| Formula | Space group | Functional | Result |
|---|---|---|---|
| VSi | Amm2 | GGA-PBE | electronic density of states near the Fermi level (within about 0.2 eV) 0.564 states/eV per atom; ⟨vF⟩ 4.335 10⁵ m/s |
| ordered Ta0.5Nb0.5N | C2/m | GGA-PBE | electronic density of states near the Fermi level (within about 0.2 eV) 0.362 states/eV per atom |